Computed values

Crystal  Space group  System  Theory  Theoretical band gap [eV]
orthorhombic Mg₂PAs₃  Cmc2₁  -  HSE  1.30
Pd2AgZn  Fm-3m  at 12 GPa  HISS  0.00
rhombohedral CdZnAl₄O₈  R3m  -  HSE  4.23
PbSnSe2  P4/mmm  +0.8% biaxial strain in the (001) plane  r²SCAN+SOC  0.00